Simulation summary

monoclinic HfO2 (P21/c), N on O's site next to Ti on Hf's site, charge +2, spin 1/2, on the O site with 3 Hf at a mean 2.08 Å, about C1 symmetry, nucleus: Hf with 7 O at 2.06 to 2.26 Å, 3.1 Å from the atom with the most spin by PBEsol on HSE06 geometries (remark: hardly checked against measurements for such a metal; the isotropic part lacks core polarization) → ¹⁷⁷Hf Fermi contact hyperfine interaction 21.4 MHz, ¹⁷⁷Hf anisotropic hyperfine parameter b (A∥ = a + 2b) 2.06 MHz